VCu2Ge [I4/mmm], +2% uniaxial strain along [110]
functional: DFT-LDA
calculated bandgap: 0.00 eV

trigonal Na2PtC6N6 [P-31m], biaxially strained by +0.5% in the (0001) plane
functional: r2SCANh
calculated bandgap: 6.89 eV

cubic intermetallic Sc2RuIr [Fm-3m]
functional: GW (G₀W₀@PBE)
calculated bandgap: 0.00 eV

rhombohedral MgVN2 (magnesium vanadium nitride) [R-3m], nonmagnetic calculation
functional: HSE
calculated bandgap: 0.00 eV